Calculated properties

HISS predicts that a near-interface Mo vacancy in the amorphous SiO₂/monolayer MoS₂ stack (3.1 Å deep in single-layer MoS₂ (interface 2), S-coordinated site, CN = 6) (remark: one site in one model; shallow levels aren't counted; includes a wider rearrangement of the stack; the carrier is trapped on other atoms nearby) has a stable charge with the Fermi level at the VBM of monolayer MoS2 of 1 e and a stable charge with the Fermi level at the CBM of monolayer MoS2 of -2 e. TASK gives Hf on Mo's site near the interface of amorphous HfO2 on monolayer MoS2 (3.0 Å into the monolayer MoS2 from interface 2, at a site bonded to 6 S) (remark: one site in one model; shallow levels aren't counted; a broken-symmetry spin state) a stable charge with the Fermi level at the VBM of monolayer MoS2 of 1 e and a stable charge with the Fermi level at the CBM of monolayer MoS2 of -2 e.